At the PET-MAD (a learned potential) level, oxygen on a monolayer of Ni on Ni on Co(0001) at +1.5% strain shows an oxygen adsorption energy (θ = 1/4 ML) of -3.60 eV, an adsorption energy E_ads of the O added between 1/4 and 1/2 ML of -2.62 eV, an adsorption energy of oxygen on increasing the coverage from 1/2 to 1 ML of -0.855 eV and a perpendicular O vibrational frequency at 1/4 ML of 542 cm-1.